DFT results

Calculations on interstitial H near the interface of Al2O3 on As-terminated In0.5Ga0.5As(001) (0.3 Å into the amorphous Al2O3 from interface 2, the lower As-terminated (001) face of In0.5Ga0.5As against Al2O3, bonded to 1 O at charge +1, bonded to 2 Al at charge -1) with HISS (remark: one site in one model; one charge is only metastable; includes a wider rearrangement of the stack; the H stays a proton, with its electrons on the stack's own atoms; the same calculation in HSE06 missed its lab check) yield a +1/0 CTL relative to the In0.5Ga0.5As VBM of 1.03 eV.